Calculations on a H–H defect pair (H_{i}–H_{i}) in monoclinic hafnium oxide (total spin moment of 1 μB in the -1 charge state and 0 μB in the -2 charge state, with a metastable structure in the -2 charge state) with HSE (remark: one charge is never the lowest (negative U); the pair isn't bound at some charges; such values missed their lab check) yield a reorganisation energy λ for q = -1, starting at the q = -2 equilibrium geometry of 2.51 eV and a reorganisation energy λ for q = -2, starting at the q = -1 equilibrium geometry of 2.22 eV.
With HSE, we obtain for Ni on Si's site in 3C-SiC (space group F-43m) (in its lowest form at each charge) (remark: it may have changed its form; not checked against measurements) an ε(+1/0) − E_VBM for the lowest-energy orientation under [110] uniaxial stress at -1% strain of 0.438 eV and an ε(+1/0) − E_VBM for the lowest-energy orientation under [110] uniaxial stress at +1% strain of 0.489 eV.